Calculated properties

Task: estimate the r²SCAN result for the (001) surface of NdRh₂P₂ [P4/nmm] (Nd termination above Rh and, on the other side, P termination above 2 Rh).
Answer: average surface energy 1.69 J/m² and mean direction-averaged surface stress (tensile positive) -0.8 N/m

Q: What does r²SCAN+rVV10 give for an alpha-mercuric iodide(001) slab (top layer I, then Hg, from the bulk band edges)?
A: The electron affinity is 4.7 eV.

Q: What does HSE06 give for a V$_\text{C}$ center in Al$_{2}$CS [I$\bar{4}$2d, tetragonal] (remark: further charges may be stable)?
A: The (2+/+) double donor level above the valence band is 1.62 eV, the (2+/+) double donor level below the conduction band is 0.90 eV, the (+/0) donor level above the valence band is 1.84 eV and the (+/0) donor level below the conduction band is 0.69 eV.

Q: What does r²SCAN+rVV10 give for a statistically disordered mixed crystal of GaTe$_{0.5}$S$_{0.5}$ [P6$_{3}$/mmc, hexagonal]?
A: The enthalpy of formation is -0.6 eV atom⁻¹.

Task: estimate the HSE06 result for a statistically disordered mixed crystal of Cu$_{2}$HgSiSe$_{2}$S$_{2}$ [Pmn2$_{1}$, orthorhombic].
Answer: computed bowing parameter b of the energy gap 0.13 eV

Task: estimate the r²SCAN result for a NaLi$_{3}$BaB$_{6}$O$_{12}$(10$\bar{1}$1) slab [R$\bar{3}$, rhombohedral] (top layer O, then Li, B, O, O and 2 O, from the bulk band edges).
Answer: VBM depth below vacuum 7.0 eV

Q: What does r²SCAN give for a (111)-oriented surface of magnesium ruthenium hydride Mg$_{2}$RuH$_{6}$ [Fm$\bar{3}$m, cubic] (top layer MgH$_{3}$, then Ru)?
A: The position of filled surface states above the valence band edge is 0.10 eV and the mean in-plane tensile surface stress is 0.2 N/m.

Q: What does r²SCAN+U+rVV10 give for KAg2MnBr8 [P-1]?
A: The M$_{tot}$ (monolayer) is 4 μB per formula unit, the single-layer thickness (outermost atoms, center to center) is 3.37 Å, the interlayer d-spacing of the bulk is 6.02 Å and the shortest interlayer contact is 2.99 Å.

Task: estimate the r²SCAN result for an intermetallic Ho$_{6}$Ni$_{2}$Sn(011) slab [Immm, orthorhombic] (top layer Ho, then Ni).
Answer: work function 3.0 eV

Q: What does r²SCAN+rVV10 with HSE06 band edges give for Rh on W's site in 2H-WSe2 [P63/mmc] (in the growth that favours it most)?
A: The midgap formation energy is 2.58 eV.

Q: What does r²SCAN+U give for a neutral V$_\text{Mn}$ center in manganese selenate [Pnma, orthorhombic] (Mn-rich)?
A: The variation of the total magnetic moment is 3 μ_B.

Task: estimate the r²SCAN+rVV10 with HSE06 band edges result for O vacancy in CdMoTeO6 [P-421m] (site 4e at 0.18 0.68 0.43).
Answer: (2+/+) double donor level above the valence band 2.57 eV and (2+/+) double donor level below the conduction band 1.75 eV

Task: estimate the r²SCAN result for a statistically disordered mixed crystal of Ti$_{2}$Sc$_{2}$Co$_{4}$Ge$_{7}$ [I4/mmm, tetragonal].
Answer: enthalpy of mixing 5.4 meV/atom, alloy interaction parameter 0.081 eV per shared site, net magnetic spin moment μ$_{spin}$ 0.00 μB per atom, density 7.18 g/cm^3 and relative volume of mixing ΔV$_{mix}$/V$_{Vegard}$ -0.4 %

Task: estimate the DD-RSH-CAM result for an Al$_\text{Ti}$ center in titanium tin oxide TiSn$_{3}$O$_{8}$ [Immm, orthorhombic] (remark: further charges may be stable).
Answer: (+/0) donor level above the valence band 1.05 eV, (+/0) donor level below the conduction band 3.87 eV, (0/-) acceptor level above the valence band 1.63 eV and (0/-) acceptor level below the conduction band 3.28 eV

Q: What does r²SCAN with HSE06 band edges give for a V$_\text{P}$ center in zinc-blende aluminum phosphide?
A: The PL band width W(300 K) for hole capture by the 0 state is 0.35 eV.

Task: estimate the r²SCAN result for the (103) surface of Cu2BeSnS4 [I-42m] (ending in half a plane of Cu over S, from the bulk band edges).
Answer: electron affinity 5.0 eV

Task: estimate the HSE06 result for the Ta$_\text{Sn}$-V$_\text{O}$ complex in rutile tin dioxide [P4$_{2}$/mnm, tetragonal].
Answer: E$_{bind}$ ((Ta$_\text{Sn}$–V$_\text{O}$)$^{•••}$ formed from Ta$_\text{Sn}^{•}$ + V$_\text{O}^{••}$, energy cost of separating the pair) -0.77 eV and E$_{bind}$ ((Ta$_\text{Sn}$–V$_\text{O}$)$^{•}$ formed from Ta$_\text{Sn}^{•}$ + V$_\text{O}^{×}$, energy cost of separating the pair) -0.41 eV

Task: estimate the r²SCAN result for In$_{6}$TeO$_{12}$ [R$\bar{3}$, rhombohedral].
Answer: NN Te–O separation 1.94 Å and NN In–O separation 2.08 Å

Task: estimate the r²SCAN with HSE06 band edges result for a N$_\text{O}$ center in SrSnTeO$_{6}$ [P312, trigonal].
Answer: no. of unpaired electrons for defect charge +1 2, no. of unpaired electrons for defect charge 0 1 and no. of unpaired electrons for defect charge -1 0.00

Q: What does HSE06 give for a Cu$_{2}$ZnSiTe$_{2}$S$_{2}$(110) slab [C2, monoclinic] (top layer a half-occupied layer of Zn, then Te, from the bulk band edges)?
A: The VBM depth below vacuum is 4.9 eV.

Q: What does r²SCAN with HSE06 band edges give for a F$_\text{O}$ center in double perovskite Sr$_{2}$SmSbO$_{6}$ (site 4e at 0.18 0.03 0.27, in the growth that favours it most)?
A: The charge-state +1 formation energy (E$_{F}$ at the VB maximum) is -2.18 eV, the charge-state 0 formation energy (E$_{F}$ at the VB maximum) is 2.30 eV and the charge-state -1 formation energy (E$_{F}$ at the VB maximum) is 6.17 eV.

Task: estimate the r²SCAN result for the (100) surface of Na3AlS3 [P21/c] (ending in S over Na, from the bulk band edges).
Answer: electron affinity 1.6 eV

Task: estimate the HSE06 result for a statistically disordered mixed crystal of In$_{0.754}$Al$_{0.246}$P [F$\bar{4}$3m, cubic].
Answer: E$_{c}$(X) − E$_{VBM}$ 2.34 eV

Q: What does r²SCAN with HSE06 band edges give for a V$_\text{Te}$ center in Cu$_{2}$HgSiTe$_{2}$S$_{2}$ [C2, monoclinic] (in the growth that favours it most)?
A: The midgap formation energy is 1.04 eV.

Q: What does DD-RSH-CAM give for interstitial H in YWN3 [C2/c]?
A: The (+/0) donor level above the valence band is 2.85 eV, the (+/0) donor level below the conduction band is 0.90 eV, the (0/-) acceptor level above the valence band is 3.45 eV and the (0/-) acceptor level below the conduction band is 0.30 eV.

Task: estimate the r²SCAN result for a (20$\bar{2}$1)-oriented surface of calcium palladium germanide Ca$_{2}$PdGe$_{3}$ [P6/mmm, hexagonal] (top layer PdGe$_{3}$, then 4 Ca).
Answer: mean in-plane tensile surface stress 0.5 N/m

Task: estimate the r²SCAN+rVV10 result for Pd(AsF$_{6}$)$_{2}$ [P$\bar{1}$, triclinic].
Answer: computed band gap of the monolayer 2.48 eV and computed minimum vertical band gap of the free-standing layer 2.49 eV

Q: What does r²SCAN give for an intermetallic PtHg$_{4}$(100) slab [Im$\bar{3}$m, cubic] (top layer a half-occupied layer of Pt, then 4 Hg)?
A: The outward shift δz of outer Pt atoms with respect to mid-slab is -0.27 Å.

Q: What does r²SCAN with HSE06 band edges give for a V$_\text{Ag}$ center in silver metagermanate [P2$_{1}$2$_{1}$2$_{1}$, orthorhombic] (site 4a at 0.02 0.1 0.27)?
A: The no. of unpaired electrons for defect charge 0 is 1 and the no. of unpaired electrons for defect charge -1 is 0.00.

Task: estimate the r²SCAN result for a (20$\bar{1}$)-oriented surface of strontium zinc fluoride SrZn$_{2}$F$_{6}$ [C2/m, monoclinic] (top layer F, then Zn, from the bulk band edges).
Answer: VBM depth below vacuum 8.2 eV

Q: What does r²SCAN give for an intermetallic MgIrPdSn(111) slab [F$\bar{4}$3m, cubic] (top layer Mg, then Ir)?
A: The work function is 3.4 eV.

Task: estimate the HSE06 result for a (100)-oriented surface of potassium iron sulfide K$_{9}$Fe$_{2}$S$_{7}$ [P2$_{1}$3, cubic] (top layer K, then KS, from the bulk band edges).
Answer: electron affinity 0.9 eV